DFT results

When RbCdSbBr6 [P312] is calculated with r2SCAN+rVV10, the nearest neighbours (Cd–Br) is 2.78 Å, the nearest neighbours (Sb–Br) is 2.82 Å and the nearest neighbours (Rb–Br) is 3.36 Å. When trigonal GaGeSbSe [P3m1] is calculated with r2SCAN+rVV10, the elastic constant (C11) is 95.6 GPa, the elastic constant (C12) is 22.3 GPa, the elastic constant (C13) is 15.4 GPa, the elastic constant (C33) is 24.2 GPa, the elastic constant (C44) is 11.1 GPa and the elastic constant (C14) is -6.2 GPa. We ran r²SCAN on InAlMoO6 [P42nm] and found that its bulk over shear modulus is 2.18, its longitudinal sound speed is 7.74 km/s, its transverse sound speed is 4.13 km/s, its mean sound speed is 4.61 km/s, its Debye temperature is 620 K and its minimum lattice thermal conductivity is 1.8 W/(m K). When rhombohedral Ca2IrSi [R3m] is calculated with r2SCAN+rVV10, the states at the Fermi level per eV per atom of its element (Ca 3d) is 0.44, the states at the Fermi level per eV per atom of its element (Ir 5d) is 0.58 and the states at the Fermi level per eV per atom of its element (Si 3p) is 0.72. When rhombohedral Ti3VFe8 [R3m] is calculated with r²SCAN, the mean Bader basin volume (Ti) is 10.8 Å³, the mean Bader basin volume (V) is 12.2 Å³ and the mean Bader basin volume (Fe) is 14.1 Å³. We ran r²SCAN on orthorhombic BaCN2 [Pnma] and found that its mean Bader basin volume (Ba) is 26.9 Å³, its mean Bader basin volume (C) is 8.3 Å³ and its mean Bader basin volume (N) is 21.4 Å³. When trigonal NaSrPuCl6 [P-31c] is calculated with r2SCAN+U, the mean Bader basin volume (Na) is 9.2 Å³, the mean Bader basin volume (Sr) is 19.5 Å³, the mean Bader basin volume (Pu) is 20.5 Å³ and the mean Bader basin volume (Cl) is 36.1 Å³. We ran r²SCAN on monoclinic Mn4RhS8 [C2/m] and found that its states at the Fermi level per eV per atom of its element (Mn 3d) is 0.12, its states at the Fermi level per eV per atom of its element (Rh 4d) is 0.11 and its states at the Fermi level per eV per atom of its element (S 3p) is 0.083. When triclinic K4Mo3O7(O2)4·2H2O [P-1] is calculated with HSE, the calculated band gap is 4.04 eV. We ran r²SCAN on orthorhombic Li4CaYb2As2P2 [Immm] and found that its formation energy is -1.12 eV/atom. We ran r²SCAN on NiPtAl [I4mm] and found that its field gradient Vzz (Ni) is -0.28 ×10²¹ V/m², its field gradient's asymmetry (Ni) is 0.00, its quadrupole coupling size (Ni) is 1.09 MHz, its highest NQR line (Ni) is 0.545 MHz, its field gradient Vzz (Al) is 0.06 ×10²¹ V/m² and its field gradient's asymmetry (Al) is 0.00. We ran r2SCAN+rVV10 shifted to the HSE06 gap on orthorhombic Sr2BiInSe5 [Cmc2_1] and found that its refractive index at long wavelengths is 2.81, its electronic permittivity is 7.88, its refractive index at 589 nm is 3.20, its birefringence at long wavelengths is 0.146, its birefringence at 589 nm is 0.216 and its onset of direct absorption at 1 per μm is 2.32 eV. When hexagonal Ir12In2Si7 [P-6] is calculated with r²SCAN, the colour CIELAB (L*) is 76, the colour CIELAB (a*) is 1, the colour CIELAB (b*) is 0.00 and the colour CIELAB (C*) is 1. We ran r2SCAN+rVV10 on tetragonal Ag4GaTe5 [I4/m] and found that its wavelength (dip in reflectance) is 420 nm and its reflectance (dip in reflectance) is 31 %. We ran r²SCAN on orthorhombic Ti5Ir [Cmmm] and found that its magnetic moment is 0.00 μB/atom. When rhombohedral Ti3Ni4Zn [R-3m] is calculated with r²SCAN, the wavelength (dip in reflectance) is 650 nm and the reflectance (dip in reflectance) is 41 %.